{"formula": "CCF on the (111) surface of iridium", "xc": "rev-vdW-DF2", "shortest bond from adsorbate C to surface Ir [Å]": 1.90, "C-C bond length within the adsorbate [Å]": 1.40, "C-F bond length within the adsorbate [Å]": 1.30}